Q: What does r2SCAN give for RbTi2(PO4)3 (R-3c) (at 300 K)?
A: The lattice thermal conductivity κ<sub>L</sub> is 2.2 W/m·K, the monoisotopic lattice thermal conductivity is 2.2 W/m·K, the polycrystalline lattice thermal conductivity (100 nm grain size) is 2.0 W/m·K, the lattice component of thermal diffusivity is 1.0 mm²/s, the constant-volume heat capacity is 2.08 MJ/(m³ K) and the heat-capacity-weighted anharmonic phonon linewidth as a percentage of frequency is 3.2.

Q: What does r2SCAN give for sulvanite-type Cu<sub>3</sub>TaS<sub>4</sub>?
A: The stiffness coefficient c<sub>11</sub> is 97.6 GPa, the stiffness coefficient c<sub>12</sub> is 14.8 GPa and the stiffness coefficient c<sub>44</sub> is 19.9 GPa.